W (110), bare, reaction SiMe2(C2H4CF3)(NMe2) → SiC6H13NF3* + CH3* (SiMe2(C2H4CF3)(NMe2) = (dimethylamino)dimethyl(3,3,3-trifluoropropyl)silane), supercell area of 1.13 nm² / r²SCAN+rVV10 / Bader charge on the reacting W atom in the transition state 0.08 e / Bader charge on the reacting Si atom in the transition state 2.53 e / Bader charge on the reacting C atom in the transition state -0.76 e